When CH3OH adsorbed on Ru(0001) precovered with 5.9 C2H5 per nm² (1.02 nm² cell) is calculated with RPBE//rev-vdW-DF2 (remark: the same calculation in rev-vdW-DF2 missed its lab check on clean surfaces), the E_ad (negative = bound) is 0.19 eV.
We ran r2SCAN+rVV10 on acetic acid adsorbed on bare amorphous Al2O3 (undissociated, 0.90 molecules/nm²) (remark: not checked against measurements; one small patch, and a learned potential made the glass; at best metastable, as a reacted form is lower in r2SCAN+rVV10) and found that its energy of adsorption, negative when adsorption is favorable is -1.95 eV.
When MoF6 on Si-terminated tetragonal MoSi2(112) with 6.5 preadsorbed Cl atoms per nm² (A = 1.24 nm²) is calculated with RPBE//rev-vdW-DF2 (remark: the same calculation in rev-vdW-DF2 missed its lab check on clean surfaces; the surface itself rearranges; the layer rearranges into a higher form than its reference, and a lower one may exist; may include a further rebuilding of the surface), the E_ad (negative = bound) is 0.16 eV.
We ran HSE06-D3//r2SCAN+rVV10 on SiMe3(NMe2) adsorbed on fluorinated monoclinic ZrO2(001), with 7.5 bridging F per nm² (undissociated, 0.93 molecules/nm²) (remark: not checked against measurements) and found that its energy of adsorption, negative when adsorption is favorable is -1.31 eV.
When HCl adsorbed on Si-terminated PtSi(011) (axes b < a < c) precovered with 7.6 Pt per nm² (1.58 nm² cell) is calculated with RPBE//rev-vdW-DF2 (remark: the same calculation in rev-vdW-DF2 missed its lab check on clean surfaces; an adsorbed state may be short-lived; the layer has a lower arrangement that the search missed), the E_ad (negative = bound) is 0.13 eV.
We ran optB88-vdW//rev-vdW-DF2 on MoO2Cl(ads) on Mo3Si(110) with Si termination and a precoverage of 17.7 Si/nm² (A = 1.35 nm²) (remark: the same calculation in rev-vdW-DF2 missed its lab check on clean surfaces; the search may have missed a lower arrangement of the layer) and found that its E_ad (negative = bound) is -3.58 eV.
When atomic I adsorbed on Si-terminated MnP-type RhSi(011) (axes b < a < c) precovered with 4.4 CH2CHCH2 per nm² (A = 1.58 nm²) is calculated with RPBE//rev-vdW-DF2 (remark: the same calculation in rev-vdW-DF2 missed its lab check on clean surfaces), the E_ad (negative = bound) is -0.95 eV and the adsorption energy penalty vs. the clean surface (positive = weaker binding) is 0.96 eV.
When AlH(CH3)2* on Al/Ni-terminated NiAl(110) bearing 1.2 pre-adsorbed 1,4-diisopropyl-1,4-diazabutadiene (iPr-dad) molecules per nm² (1.64 nm² cell, iPr-dad: 1,4-diisopropyl-1,4-diazabutadiene) is calculated with RPBE//rev-vdW-DF2 (remark: the same calculation in rev-vdW-DF2 missed its lab check on clean surfaces), the E_ad (negative = bound) is -0.76 eV.